| formula | symmetry | case | functional | remark | result |
|---|---|---|---|---|---|
| CsRbSnF₆ | P3m1 | +1% biaxial strain in the (10-10) plane | PBE0@PBE | - | computed lowest direct bandgap 8.588 eV |
| zirconium diselenide | P4₂/nmc | - | GGA-PBEsol | without LO-TO splitting | highest optical phonon frequency at Γ 229 cm-1 |
| MgZnGe2O6 | R3 | - | GGA-PBEsol | - | lattice parameter along the a axis 4.976 Å; lattice constant c 13.84 Å; ρ 5.554 g/cm^3; nearest-neighbor distance averaged over all atoms 1.909 Å; shortest bond length from Ge to its first coordination sphere 1.874 Å; longest Ge bond length in the first coordination shell 1.965 Å |
| HfTi2MoN4 | P4/mmm | - | GGA-PBEsol | - | average volume per atom 10.1 A^3/atom |
| C | R-3m | -2% biaxial strain in the (0001) plane | rev-vdW-DF2 | - | strain-induced change in total energy 28.92 meV atom⁻¹; avg. in-plane stress (+ = tension) -26.80 GPa |
| lanthanum manganite | Pnma | +1.6% biaxial strain in the (001) plane | r2SCAN meta-GGA | - | total magnetic moment per atom 0.80 μB/atom |
| luzonite-type In₀.₂₅Ga₀.₇₅P | - | - | PET-OMAD-S (machine-learned potential) | - | ΔE_f -0.33 eV atom⁻¹ |
| Ga₂CuIn | P4/mmm | - | MACE-MPA-0 (machine-learned potential) | doubtful: it relaxed to a cell whose proportions differ from the given one's by over 8%; without LO-TO splitting | highest optical phonon frequency at Γ 148 cm-1 |